DFT results

Task: estimate the DD-PBE0 on HSE06 geometries result for As on N's site next to Sc on Ga's site in wurtzite GaN (P63mc) (charge +2, spin 1, about Cs symmetry, nucleus: Sc with 4 N at 2.04 to 2.26 Å, 1 As at 2.52 Å and 3 Ga at 2.73 Å, part of the defect, 2.52 Å from the atom with the most spin) (remark: transition-metal guests' couplings missed their lab check).
Answer: isotropic ⁴⁵Sc hyperfine coupling constant A_iso -11.1 MHz and anisotropic hyperfine constant b of ⁴⁵Sc (A∥ = a + 2b) -0.78 MHz

Task: estimate the DD-PBE0 on HSE06 geometries result for Nb on Hf's site next to Sc on Hf's site in monoclinic HfO2 (P21/c) (charge -1, spin 1/2, about C1 symmetry, nucleus: Sc with 7 O at 2.06 to 2.31 Å, part of the defect, 3.85 Å from the atom with the most spin) (remark: transition-metal guests' couplings missed their lab check).
Answer: isotropic ⁴⁵Sc hyperfine coupling constant A_iso 3.76 MHz and anisotropic hyperfine constant b of ⁴⁵Sc (A∥ = a + 2b) 0.76 MHz

Q: What does DD-PBE0 on HSE06 geometries give for the Sc-Ta pair (Sc_Hf–Ta_Hf) in ordered Hf0.5Zr0.5O2 (Pc) (polar orthorhombic phase, Hf and Zr in alternate (001) planes, charge -1, spin 1/2, about C1 symmetry, nucleus: Sc with 7 O at 2.07 to 2.39 Å, part of the defect, 3.52 Å from the atom with the most spin) (remark: transition-metal guests' couplings missed their lab check)?
A: The isotropic ⁴⁵Sc hyperfine coupling constant A_iso is -0.65 MHz and the anisotropic hyperfine constant b of ⁴⁵Sc (A∥ = a + 2b) is 0.31 MHz.